Simulation summary

crystal	symmetry	case	functional	remark	result
cubic Al	Fm3̄m	substitutional Co on the Al site at the maximum of the generalized stacking fault energy (GSFE) curve for 1/6[112̄] slip on the (111) plane	r2SCAN meta-GGA	-	distance from Co to its nearest atom (on the site nearest the fault plane) 2.569 Å; distance from Co to its nearest atom (far from the fault) 2.716 Å; relaxation volume (far from the fault) -10.6 Å³
an extra Co atom in hydrogenated amorphous silicon nitride (SiN:H) with 20% H	-	charge +2, mean over cells' lowest sites	r2SCAN meta-GGA	this method missed its lab check; the glass is a bond-switching model; the guest binds to a flaw of the glass in some cells	distance from Co to its nearest atom 1.74 Å